DFT results

| formula | space group | system | method | remark | result |
|---|---|---|---|---|---|
| SrZn₂ | P6/mmm, hexagonal | (101̄1) face, 14.2 Å film | HSE06 | - | electronic density of states near the Fermi level (within about 0.2 eV) 0.707 states/eV per atom |
| NiCuAl3 | - | (11-20) film, about 8 Å thick | r2SCAN | - | electronic density of states near the Fermi level (within about 0.2 eV) 0.460 states/eV per atom |
| MgZr2Sn | I4/mmm | - | WC | - | electronic density of states near the Fermi level (within about 0.2 eV) 0.619 states/eV per atom; mean Fermi velocity ⟨vF⟩ 4.180 10⁵ m/s |
| CoNiCuAl₃ | P4mm, tetragonal | (110) face, 4.1 Å film | PBEsol+SOC | - | electronic density of states near the Fermi level (within about 0.2 eV) 0.745 states/eV per atom; maximum local spin moment 0.466 μ_B; maximum on-site orbital magnetic moment (absolute value) 0.043 μ_B |
| TaRhNiZn | I-4m2 | - | HSE06 | - | electronic density of states near the Fermi level (within about 0.2 eV) 0.108 states/eV per atom |
| LaCuIn₂ | - | film, in (001) orientation,, about 11 Å thick (on the ordered crystal's own axes) | PBEsol | - | electronic density of states near the Fermi level (within about 0.2 eV) 0.698 states/eV per atom |
| HfZr₂Ti₂N₅ | Immm, orthorhombic | (010) face, 8.9 Å film | PBEsol | - | electronic density of states near the Fermi level (within about 0.2 eV) 0.480 states/eV per atom |
| Pd4Au3In2 | C2/m | (100) surface, 8.3 Å film | r2SCAN+rVV10 | - | electronic density of states near the Fermi level (within about 0.2 eV) 0.447 states/eV per atom |
| Nb₄SiBi₂ | I4/mcm, tetragonal | (100) face, 10.5 Å film | rev-vdW-DF2 | - | electronic density of states near the Fermi level (within about 0.2 eV) 0.782 states/eV per atom |
| Ti₂Fe | I4/mmm, tetragonal | - | PBEsol | - | electronic density of states near the Fermi level (within about 0.2 eV) 1.156 states/eV per atom; mean Fermi velocity ⟨vF⟩ 2.466 10⁵ m/s; modulus of rigidity (Hill average) 69.46 GPa; E_Hill 182.7 GPa; elastic stiffness coefficient c11 313.6 GPa; elastic stiffness coefficient c12 91.81 GPa |
| Ir₂ZnAl | Fm3̄m, cubic | (110) face, 10.6 Å film | HSE06 | doubtful | electronic density of states near the Fermi level (within about 0.2 eV) 0.296 states/eV per atom |
| Co3Ni8 | C2/m | (100) surface, 11.3 Å film | HSE06 | - | electronic density of states near the Fermi level (within about 0.2 eV) 0.270 states/eV per atom; near-EF spin polarization -16.64 %; maximum local spin moment 2.234 μ_B |